First-principles data

compound & symmetry & system & theory & remark & result \\
\hline
monoclinic PdSnSe₄ & #12 & - & r2SCAN+D3(BJ) & doubtful: the gap is so narrow that the bands may be crossed or inverted & calculated band gap 0.13 eV \\
tetragonal ZrTiZnIn & #99 & - & DFT-PBEsol & - & formation energy -0.26 eV per atom \\
tetragonal Ga₂Al₄P₃As₃ & #115 & - & DFT-PBEsol & - & hole mass (harmonic mean over directions) 0.258 m_e; shear modulus (Hill average) 44.23 GPa; Young's modulus (Hill average) 111.7 GPa; elastic constant C11 146.6 GPa; elastic constant C12 31.20 GPa \\
orthorhombic YIrAl₂ & #63 & - & PET-OMat-S (machine-learned potential) & - & lowest optical phonon at the zone centre (negative if imaginary) 90.03 cm⁻¹ \\
orthorhombic Ag₂ScF₅ & #71 & - & DFT-PBEsol & - & static dielectric constant 10.7 \\
tetragonal YCoGa₅ & #123 & - & DFT-HSE06 & - & formation energy -0.43 eV per atom \\
cubic CuAlGe & #216 & - & DFT (LDA) & - & lowest optical phonon at the zone centre (negative if imaginary) 121.8 cm⁻¹ \\
alpha-germanium monosulfide & - & +0.8% [001] uniaxial strain & r2SCAN+rVV10 & - & energy relative to the unstrained cell 0.114 meV/atom; uniaxial stress, positive in tension 0.218 GPa \\